Computed values

- α-cristobalite SiO2(101) surface with 4.9 single silanol groups per nm², band of the bend of OH bonded to Hf and Si (one mode per cell) at the reacting site after the step O-H* + HfCp(NMe2)3 → O-Hf(NMe2)3* + CpH, 1.6 nm² cell: rev-vdW-DF2 (remark: such values missed their lab check in r2SCAN+rVV10; the product may have lower forms) band position (harmonic approximation) 928 cm-1